Calculations on Al₃Ga₂InP₆ (space group Pm, monoclinic) (ε_biax = +1.5% in the (010) plane) with GLLB-SC yield a theoretical E_g of 2.4 eV.
Calculations on GeSi₄Sn₃ (space group Cm, monoclinic) (ε_biax = -1.5% in the (001) plane) with SCAN yield a theoretical E_g of 0.0 eV.
Calculations on cubic Cs₃Sb (ε_biax = +1.6% in the (110) plane) with GLLB-SC yield a theoretical E_g of 2.3 eV. Measurements on unstrained Cs3Sb (DO3, Fm-3m) find a band gap of 1.6 eV.
With r²SCAN, we obtain for CaFeO₆Si₂ (space group C2/c, monoclinic) (non-spin-polarized) a theoretical E_g of 2.0 eV.
Calculations on CaF₄Mg (space group P4/mmm, tetragonal) (ε_biax = +2% in the (100) plane) with PW91 yield a theoretical E_g of 6.0 eV.
Calculations on kagome LuMn6Sn6 (space group P6/mmm) (spins alternating (10-11) planes) with GGA-PBEsol yield a theoretical E_g of 0.0 eV.
Calculations on AsCNb₂ MAX phase with r2SCAN+rVV10 yield a theoretical E_g of 0.0 eV. In experiments on AsCNb2 (P63/mmc), the band gap is 0 eV (MAX phase, a metal, no gap).
Calculations on CuO₂Rb₃ (space group R3̄c, rhombohedral) (under +1.5% shear between [0001] and [112̄0]) with PBE+rVV10L yield a theoretical E_g of 1.4 eV.